DFT results

| crystal | space group | method | real relative permittivity (n² − k²) at 633 nm | imaginary part of the relative permittivity at 633 nm |
|---|---|---|---|---|
| Sr2Pd6P3 | P-62m, hexagonal | r2SCAN meta-GGA | 1.8 | 17 |